Calculated properties

Crystal; Case; Method; Remark; Result
crystalline InGaZnO₄ (R3m) containing 7.7×10²⁰ cm⁻³ of substitutional W on 6.25% of the Zn positions; crystal with Ga and Zn in separate layers, periodic array of neutral dopants, at the undoped r2SCAN lattice, site symmetry 3m, no spin-orbit coupling; r2SCAN; not checked against measurements; "magnetic moment per dopant 2.04 μB; magnetic moment on W 1.49 μB; magnetic moment on W's neighbors 0.13 μB"
C-doped AlAs (F-43m, 6.8×10²⁰ cm⁻³, 3.12% of Al sites substituted); periodic array of neutral dopants, at the undoped r2SCAN lattice, no spin-orbit coupling; LAK on r2SCAN geometries; not checked against measurements; "magnetic moment per dopant 0.93 μB; magnetic moment on C 0.12 μB; magnetic moment on C's neighbors 0.19 μB"
crystalline InAlP₂ (P-4m2) with 3.4×10²⁰ cm⁻³ of Ge impurities at 3.12% In-site occupancy; ordered alloy, periodic array of neutral dopants, at the undoped r2SCAN lattice, no spin-orbit coupling; r2SCAN; not checked against measurements; "magnetic moment per dopant 0.70 μB; magnetic moment on Ge 0.11 μB; magnetic moment on Ge's neighbors 0.20 μB"
2H-MoS₂:Sb (P63/mmc, 6.25% S-site substitution, [Sb] = 2.3×10²¹ cm⁻³); bulk layered crystal, periodic array of neutral dopants, at the undoped r2SCAN+rVV10 lattice, no spin-orbit coupling; r2SCAN on r2SCAN+rVV10 geometries; "not checked against measurements; its carriers are neither clearly free nor bound"; "magnetic moment per dopant 0.71 μB; magnetic moment on Sb 0.16 μB; magnetic moment on Sb's neighbors 0.23 μB"
4H-SiC (P63mc) with Mn on 6.25% of the Si sites (3.0×10²¹ cm⁻³); periodic array of neutral dopants, site beside 4 C (quasi-cubic), at the undoped r2SCAN lattice, site symmetry 3m, no spin-orbit coupling; LAK on r2SCAN geometries; "not checked against measurements; another form is close in energy, and other methods may prefer it"; "magnetic moment per dopant 3 μB; magnetic moment on Mn 3.11 μB; magnetic moment on Mn's neighbors -0.36 μB"
InAlP2 (P-4m2) with Ge on 12.5% of the Al sites (1.4×10²¹ cm⁻³); ordered alloy, periodic array of neutral dopants, at the undoped r2SCAN lattice, no spin-orbit coupling; r2SCAN; not checked against measurements; "magnetic moment per dopant 0.89 μB; magnetic moment on Ge 0.15 μB; magnetic moment on Ge's neighbors 0.28 μB"
MgZnO2 (Pmc21) with W on 6.25% of the Mg sites (1.3×10²¹ cm⁻³); ordered alloy, periodic array of neutral dopants, at the undoped r2SCAN lattice, site symmetry m, no spin-orbit coupling; LAK on r2SCAN geometries; "not checked against measurements; another form is close in energy, and other methods may prefer it"; "magnetic moment per dopant 2 μB; magnetic moment on W 1.52 μB; magnetic moment on W's neighbors 0.22 μB"
heavily silicon-doped AlSb (F-43m, 1.1×10²¹ dopant atoms/cm³ on 6.25% of the aluminum sites); periodic array of neutral dopants, at the undoped r2SCAN+rVV10 lattice, no spin-orbit coupling; LAK on r2SCAN geometries; "not checked against measurements; its carriers are neither clearly free nor bound"; "magnetic moment per dopant 0.59 μB; magnetic moment on Si 0.07 μB; magnetic moment on Si's neighbors 0.16 μB"
W_Sn-doped Zn₂SnO₄ (P₄₁₂₂) at 6.25% Sn-site occupancy, 7.7×10²⁰ cm⁻³; periodic array of neutral dopants, at the undoped r2SCAN lattice, no spin-orbit coupling; TASK on r2SCAN geometries; "not checked against measurements; dopant states pin the Fermi level, so the carrier count is an estimate"; "magnetic moment per dopant 1.54 μB; magnetic moment on W 1.26 μB; magnetic moment on W's neighbors -0.05 μB"
GaN (P63mc) with Ca on 2.78% of the Ga sites (1.2×10²¹ cm⁻³); periodic array of neutral dopants, at the undoped r2SCAN lattice, no spin-orbit coupling; HSE06 on r2SCAN geometries; not checked against measurements; "magnetic moment per dopant 1 μB; magnetic moment on Ca 0.04 μB; magnetic moment on Ca's neighbors 0.51 μB"
heavily Ga-doped diamond (Fd-3m, doping concentration 1.4 × 10²¹ cm⁻³, 0.781% of C lattice sites); periodic array of neutral dopants, at the undoped r2SCAN lattice, no spin-orbit coupling; TASK on r2SCAN geometries; "not checked against measurements; its carriers are neither clearly free nor bound"; "magnetic moment per dopant 0.23 μB; magnetic moment on Ga 0.04 μB; magnetic moment on Ga's neighbors 0.07 μB"
In-doped CdTe (F-43m, 4.5×10²⁰ cm⁻³, 3.12% of Cd sites substituted); periodic array of neutral dopants, at the undoped r2SCAN+rVV10 lattice, no spin-orbit coupling; LAK on r2SCAN geometries; "not checked against measurements; its carriers are neither clearly free nor bound"; "magnetic moment per dopant 0.89 μB; magnetic moment on In 0.20 μB; magnetic moment on In's neighbors 0.35 μB"
heavily Mo-doped α-Ga₂O₃ (R-3c), [Mo] = 6.5×10²⁰ cm⁻³ (1.56% of Ga sites); periodic array of neutral dopants, at the undoped r2SCAN lattice, no spin-orbit coupling; LAK on r2SCAN geometries; not checked against measurements; "magnetic moment per dopant 3 μB; magnetic moment on Mo 2.51 μB; magnetic moment on Mo's neighbors 0.14 μB"
ZnO (P63mc) with V on 2.78% of the Zn sites (1.2×10²¹ cm⁻³); periodic array of neutral dopants, at the undoped r2SCAN lattice, no spin-orbit coupling; LAK on r2SCAN geometries; not checked against measurements; "magnetic moment per dopant 2.03 μB; magnetic moment on V 1.84 μB; magnetic moment on V's neighbors 0.03 μB"